We ran GGA-PBEsol on the N_{C} defect (site 1 of 5) in Ti2Si3C5 [Cm, No. 8] (substitution level 1/15) and found that its substitutional energy is -2.1 eV. When a neutral As interstitial in zinc-blende InAs [F-43m] (32-atom cell, As-rich) is calculated with r²SCAN (remark: doubtful: it includes the strain energy of another functional's geometry), the energy of formation is 3.0 eV.